Calculated properties

TaCoRh [C2/m, no. 12]
functional: DFT-r2SCAN
shortest Rh nearest-neighbour distance: 2.627 Å
longest Rh–neighbour distance in the first coordination sphere: 2.788 Å